Computed values

Task: estimate the PBE0-D3(BJ) result for the gas-phase reaction InMe3(PH3) → InMe3 + PH3.
Answer: In-P bond distance to the departing ligand in the reactant complex 2.880 Å, total Wiberg-Mayer bond index to the leaving ligand 0.39, relaxed force constant of the bond that breaks 25 N/m, Bader charge of the leaving ligand in the reactant 0.09 e and bond snapping energy (electronic, unrelaxed fragments) 44 kJ mol⁻¹